{"compound": "rhombohedral Mg2 Nb1 O6 Sc1", "space_group": "R3, No. 146", "system": "chlorine substitutional on oxygen (Cl_O) (site 1 of 2), 1 in 24", "method": "MS0", "calculated widest band gap in the vicinity of the Fermi level [eV]": 3.271, "calculated E_LUMO − E_HOMO [eV]": 0.866}
{"compound": "tetragonal Nb2 Sn1 (001)", "space_group": "I4/mmm, No. 139", "system": "4.5 Å film", "method": "HSE", "calculated bandgap energy [eV]": 0.00}
{"compound": "Hg3S2F2", "space_group": "I213", "system": "neutral F interstitial, 28-atom cell", "method": "TM", "total magnetic moment per cell [Bohr magnetons]": 1, "largest local spin magnetic moment μ_spin [Bohr magnetons]": 0.342}
{"compound": "tetragonal Ag4 Al3 Sr2 Zn1", "space_group": "P-4m2, No. 115", "system": "neutral vacancy on the aluminum sublattice (V_Al) (5-fold site), 40-atom cell, from the pure elements", "method": "MACE-MPA-0 (machine-learned potential)", "E_f [eV]": 0.76}